BaCu3O4 (space group Cmmm), +0.75% uniaxial deformation along [001]; LDA; electronic DOS in a window of about ±0.2 eV centered on the Fermi energy 0.404 states/eV per atom
Co7Pt (space group Fm-3m); PBEsol; electronic DOS in a window of about ±0.2 eV centered on the Fermi energy 1.161 states/eV per atom; spin polarisation of the electronic states near the Fermi level -73.49 %; highest spin magnetic moment among all atomic sites 1.814 Bohr magnetons